Simulation summary

amorphous InGaZnO4 of low density (4.75 g/cm³), Zn atom (bonded to 3 O; to 4 O without the defect; 3.00 Å from the defect) at an O vacancy (charge +2; the missing O was bonded to 2 Ga and 1 Zn; nearest metals Ga at 2.5 Å, Ga at 2.9 Å, Zn at 3.0 Å, Ga at 3.6 Å and In at 3.8 Å)
functional: r2SCAN meta-GGA
remark: such values missed their lab check; a learned potential made the glass
C_Q(⁶⁷Zn): 48.9 MHz
electric-field-gradient (EFG) asymmetry η: 0.48